Simulation summary

Task: estimate the rev-vdW-DF2 result for the elementary step HCOOH* → CHOH* + O* on Cl-covered Ru(0001) with 5.9 preadsorbed Cl atoms per nm² (in-plane cell area 1.02 nm²).
Answer: length of the breaking O-C bond in the transition state 1.77 Å, transition-state imaginary-mode wavenumber with immobile slab atoms, sign dropped 263 cm⁻¹, q$_{Bader}$(ads) at the TS -0.58 e and ZPE correction to E$_a$,fwd -0.04 eV